{"compound": "defective monoclinic Hf0.5Zr0.5O2 (P21/c) containing non-charge-compensated O vacancies, 1.56% of O sites", "system": "clamped to the polar phase's (001) plane at +2% biaxial strain, in its own lowest orientation, one quasi-random Hf16Zr16O63 cell", "method": "r2SCAN+rVV10", "remark": "not checked against measurements", "calculated VBM–CBM gap (counting any defect levels) [eV]": 1.76}
{"compound": "perovskite SrHfO3:Ce (1 Ce_Hf per 8 f.u.)", "system": "stress-free, space group P-1", "method": "r2SCAN+rVV10", "remark": "not checked against measurements", "calculated VBM–CBM gap [eV]": 2.85}
{"compound": "polar orthorhombic (Pca21) ZrO2 with Sc on 12.5% of the cation sites and W on 6.25% of the cation sites", "system": "stress-free, one quasi-random Zr26Sc4W2O64 cell, uniform polarization reversal with the polar and spacer layers swapping roles", "method": "HSE06 on r2SCAN+rVV10 geometries", "remark": "another path to the same state is lower", "calculated VBM–CBM gap (at the transition state) [eV]": 4.31}
{"compound": "perovskite SrTiO3:Pb (2 Pb_Sr per 8 f.u.)", "system": "one quasi-random cell, stress-free, space group Pm", "method": "HSE06 on r2SCAN+rVV10 geometries", "remark": "not checked against measurements", "calculated VBM–CBM gap [eV]": 3.56}
{"compound": "perovskite SrZrO3 with 6 Sn for Zr in 8 formula units", "system": "one quasi-random cell, stress-free, space group P21/m", "method": "DD-PBE0 on r2SCAN+rVV10 geometries", "remark": "not checked against measurements", "calculated VBM–CBM gap [eV]": 4.85}
{"compound": "tetragonal (P42/nmc) Hf0.5Zr0.5O2 with Ho on 18.8% of the cation sites and compensating vacancies on 4.69% of the O sites", "system": "stress-free, one quasi-random Hf13Zr13Ho6O61 cell", "method": "r²SCAN", "remark": "not checked against measurements; the tetragonal cell is distorted, and is tetragonal only on average; nearer to cubic than to tetragonal; 4f levels left out", "calculated VBM–CBM gap (counting any defect levels) [eV]": 4.40}
{"compound": "wurtzite AlN with 16.7% Li and 16.7% P on the cation sublattice", "system": "stress-free, one quasi-random Al32Li8P8N48 cell", "method": "HSE06 on r2SCAN+rVV10 geometries", "remark": "this method missed its lab check", "calculated VBM–CBM gap (counting any defect levels) [eV]": 1.45}
{"compound": "polar Pca2₁ Hf0.5Zr0.5O2 containing Sc on 12.5% of cation sites together with compensating O-site vacancies on 3.12% of O sites", "system": "(111) film at 0% biaxial strain, one quasi-random Hf14Zr14Sc4O62 cell, uniform polarization reversal with the polar and spacer layers swapping roles", "method": "HSE06 on r2SCAN+rVV10 geometries", "calculated VBM–CBM gap (at the transition state) [eV]": 5.40}
{"compound": "polar orthorhombic (Pca21) ZrO2 with Lu on 6.25% of the cation sites and compensating vacancies on 1.56% of the O sites", "system": "(111) film at +2% biaxial strain, one quasi-random Zr30Lu2O63 cell", "method": "HSE06 on r2SCAN+rVV10 geometries", "remark": "not checked against measurements", "calculated VBM–CBM gap (counting any defect levels) [eV]": 4.94}
{"compound": "a bilayer of GaSe-type Ga2SSe (Se-Ga-Ga-S from the bottom) on PtSe2 in AbC BaaB stacking", "system": "sites lettered from the bottom, anions in capitals, strained to a common lattice", "method": "rev-vdW-DF2", "remark": "not checked against measurements", "calculated VBM–CBM gap [eV]": 1.14}
{"compound": "antiparallel bilayer of H-WTe2 on SnS2 in AbC AcA stacking", "system": "sites lettered from the bottom, anions in capitals, strained to a common lattice", "method": "r2SCAN+rVV10", "remark": "not checked against measurements; rough, as the gap is nearly or fully closed", "calculated VBM–CBM gap [eV]": 0.14}
{"compound": "tetragonal (P42/nmc) Hf0.5Zr0.5O2 with Ge on 3.12% of the cation sites and Ce on 3.12% of the cation sites", "system": "stress-free, one quasi-random Hf15Zr15GeCeO64 cell", "method": "HSE06", "remark": "not checked against measurements", "calculated VBM–CBM gap (counting any defect levels) [eV]": 4.30}